Crystal	Space group	System	Method	Remark	Result
Mg3CuO4	Pm-3m	neutral O vacancy (next to 6 Mg), 32-atom cell	PBEsol	-	density of states within about 0.4 eV of the Fermi level 0.261 states/eV per atom
TiNbB2	Amm2	Zr substituting for Ti, 1 in 7	PBEsol	doubtful: it relaxed to a cell whose proportions differ from the given one's by over 8%	substitution energy 0.68 eV
Lu2Si2O7	C2/m	(110) surface, 5.3 Å film	PET-OMat-S (machine-learned potential)	-	surface energy 1.07 J/m²
TaVO5	Pnma	Mo substituting for Ta, 1 in 4	PBEsol	-	lattice constant a 11.89 Å; lattice constant b 5.529 Å; lattice constant c 6.954 Å; mean distance from the doped site to its 6 nearest neighbours 1.920 Å; change in volume per atom -1.151 %
Zr2SnPtS8	C2/m, monoclinic	-	r2SCAN+D3(BJ)	-	formation energy -1.12 eV per atom
chalcopyrite zinc germanium phosphide(110)	-	t_film = 7.8 Å	HSE06	-	ionization potential 5.77 eV
In2AlSb2As	P3m1	-	PBEsol	-	formation energy -0.11 eV per atom
KLaC2O6	Cm, monoclinic	-	MACE-MPA-0+D3(BJ) (machine-learned potential)	-	bulk modulus 32 GPa